{"formula": "intermetallic Sc4HgPb", "sg": "P-6m2, hexagonal", "xc": "PBE", "N(E) within ~0.2 eV of E_F [states/eV per atom]": 1.403}
{"formula": "Na2Br3", "sg": "R-3c", "xc": "PW91", "N(E) within ~0.2 eV of E_F [states/eV per atom]": 0.836}
{"formula": "h-boron nitride", "sg": "P63/mmc, hexagonal", "case": "(0001) plane strained biaxially by +1.5%, remaining dimensions unchanged", "xc": "GFN1-xTB (tight binding)", "strain energy per atom [meV atom⁻¹]": 13.37, "average of the two in-plane principal stresses (tension taken as positive) [GPa]": 14.97}
{"formula": "Ba2SnPbO6", "sg": "I4/m", "xc": "PBEsol", "remark": "without LO-TO splitting", "maximum zone-center phonon frequency (no LO-TO splitting) [1/cm]": 663}
{"formula": "tin diselenide (SnSe2)", "case": "sheet", "xc": "LDA", "ionization potential [eV]": 6.11}
{"formula": "intermetallic Ni2PdIn3", "sg": "Cmmm, orthorhombic", "xc": "r²SCAN", "mean atomic volume [Å³/atom]": 18.2}
{"formula": "ordered Sn0.25Ge0.25Si0.5O2", "sg": "P1, triclinic", "case": "-0.8% uniaxial deformation along [001]", "xc": "rigid-ion Morse (force field)", "mean atomic volume [Å³/atom]": 17.9}
{"formula": "GeSi3O8", "sg": "Pmmm", "case": "+2.4% biaxial strain in the (001) plane", "xc": "PBEsol", "mean atomic volume [Å³/atom]": 8.6}